DFT-HSE06 predicts that Rb1 S1 Se1 Y1 (P6<sub>3</sub>mc) has a calculated VBM–CBM gap of 2.95 eV. DFT-HSE06 predicts that orthorhombic perovskite CaCrO<sub>3</sub> has a calculated VBM–CBM gap of 2.07 eV. DFT-r2SCAN predicts that Nd2W2O9 (P21/c) (remark: 4f levels left out) has a calculated VBM–CBM gap of 3.72 eV. DFT-HSE06 gives C<sub>10</sub>H<sub>8</sub>Br<sub>2</sub>CuN<sub>2</sub> (C2/c) a calculated VBM–CBM gap of 2.88 eV.